DFT results

compound; space group; case; theory; remark; result
C₄Cl₃CoO₄Ge; R3; external pressure of 2 GPa; HSE06+D3(BJ); doubtful; hole effective mass (harmonic mean over directions) 6.367 mₑ
HfH₂S₂; C2/m; -; r2SCAN+D3(BJ); doubtful; hole effective mass (harmonic mean over directions) 0.404 mₑ
berndtite (SnS₂); P-3m1; under +2.4% shear between [1-100] and [11-20]; TASK; doubtful; hole effective mass (harmonic mean over directions) 1.700 mₑ
CdPb₃Te₄; R-3m; -; r2SCAN; -; hole effective mass (harmonic mean over directions) 0.260 mₑ
SnSrO₃; Imma; [010] axis strained uniaxially by +3.6%; GLLB-SC; doubtful; hole effective mass (harmonic mean over directions) 2.047 mₑ
As₂O₃; R3m; under uniaxial strain of -3% in the [1-100] direction, other dimensions fixed; SCAN+rVV10; -; "hole effective mass (harmonic mean over directions) 0.937 mₑ; energy relative to the unstrained structure 8.959 meV/atom; longitudinal stress in uniaxial tension (+) or compression (−) -5.176 GPa"
CuH; P63mc; -; PBEsol; -; hole effective mass (harmonic mean over directions) 0.456 mₑ
C5FeO5; C2/c; at 2 GPa; rVV10; doubtful; hole effective mass (harmonic mean over directions) 5.194 mₑ
HfSiO₄; Cmmm; -; LDA; -; hole effective mass (harmonic mean over directions) 1.749 mₑ
VGaO₄; Pnc2; -; LDA; -; hole effective mass (harmonic mean over directions) 2.724 mₑ
ordered Mg₀.₈Zn₀.₂S; R3m; -; LDA; -; hole effective mass (harmonic mean over directions) 0.621 mₑ
Na₅H₄F; R-3m; biaxially strained by +0.5% in the (0001) plane; mBJ; doubtful; hole effective mass (harmonic mean over directions) 4.746 mₑ